* O vacancy capturing one H in amorphous Ga-Zn-O (Ga:Zn = 1:5), mean over 3 sites with 2 Ga and 1 Zn nearby: HSE06 hybrid DFT (remark: a learned potential made the glass; not checked against measurements) E_a,min of the single hop from H on metal to hydroxyl, q = +1 1.36 eV, ΔE‡ of the lowest-barrier H hop among metals, defect charge +1 1.59 eV
* V_O in a-InGaZnO4, average over 4 sites, each O site surrounded by 2 In + 1 Ga: HSE06 hybrid DFT (remark: a learned potential made the glass; not checked against measurements) lowest single-hop vacancy migration barrier, charge +2 0.57 eV
* O vacancy capturing one H in amorphous In-Zn-O (In:Zn = 1:2), site average: r2SCAN meta-GGA (remark: a learned potential made the glass; not checked against measurements; in r2SCAN it would probably ionise first at some sites) E_a,min of the single hop from H on metal to hydroxyl, q = +1 1.25 eV, ΔE‡ of the lowest-barrier H hop among metals, defect charge +1 1.60 eV
* O vacancy that has trapped two H in amorphous In–Zn oxide of composition In:Zn = 1:3, site average: HSE06 (relaxed in HSE06) (remark: a learned potential made the glass; not checked against measurements; in r2SCAN it would probably ionise first at some sites; a larger cell would probably lower r2SCAN's barrier at most sites) smallest single-jump barrier from two H on metal atoms to molecular H2 in the 0 charge state 1.29 eV
* an O vacancy holding one H in amorphous In-Zn oxide (In:Zn = 1:1), mean over sites: HSE06 hybrid DFT (remark: a learned potential made the glass; not checked against measurements; only 9 of 21 sites gave a value; in r2SCAN it would probably ionise first at some sites) ΔE‡ of the lowest-barrier H hop among metals, defect charge +1 1.39 eV
* H_i in a-Ga-Zn-O (Ga:Zn = 1:2), site average: r2SCAN meta-GGA (remark: a learned potential made the glass; not checked against measurements; in r2SCAN it would probably ionise first at some sites) ΔE‡ of the lowest-barrier H hop among metals, defect charge -1 0.81 eV
* interstitial H in amorphous In-Ga-Zn-O with an In:Ga:Zn atomic ratio of 1:1:4, site average: HSE06 hybrid DFT (remark: a learned potential made the glass; not checked against measurements; in r2SCAN it would probably ionise first at some sites) ΔE‡ of the lowest-barrier H hop among metals, defect charge -1 0.72 eV
* two H trapped at one O vacancy in amorphous In–Ga–Zn–O with an In:Ga:Zn cation ratio of 2:3:1, site average: HSE06 (relaxed in HSE06) (remark: a learned potential made the glass; not checked against measurements; in r2SCAN it would probably ionise first at some sites) ΔE‡ of the lowest-barrier H hop among metals, defect charge 0 1.03 eV